Computed values

DD-r²SCANH with spin-orbit coupling gives Y3Au3Sb4 in I-43d, cubic a calculated band gap of 0.83 eV.

DFT (r2SCAN) predicts that LaAl2Si2 in P-3m1, trigonal has a calculated band gap of 0.00 eV.